DFT results

We ran SevenNet-l3i5 (machine-learned potential) on SnAl3V12 (space group Fm-3, no. 202) (remark: doubtful: the cell and its end members may not have kept one structure) and found that its excess enthalpy over a mechanical mixture of Pm-3n V3Sn and Pm-3n V3Al is -16.62 meV/atom.